Simulation summary

Task: estimate the DFT (r2SCAN) result for silver diffusion in the Ru lattice (remark: this method missed its lab check).
Answer: migration barrier of the pair of substitutional Ag and a vacancy on Ru sites 2.36 eV